First-principles data

Calculations on the recoil ejection of O from the surface of initially bare Al(100), then modified (added O: 6.3 per nm²) (kick along the outward normal to the O atom, which has 3 O-Al bonds to the surface and is outermost, 1.27 nm² cell at 0 K, one trajectory after a recoil of 11.14 eV) with r2SCAN molecular dynamics yield an outward normal displacement of O at t = 4.72 fs of 0.54 Å, an outward normal displacement of O at t = 9.95 fs of 1.07 Å, an outward normal displacement of O at t = 15.13 fs of 1.51 Å, an outward normal displacement of O at t = 22.81 fs of 2.04 Å, an outward normal displacement of O at t = 32.21 fs of 2.57 Å and an outward normal displacement of O at t = 41.24 fs of 3.01 Å.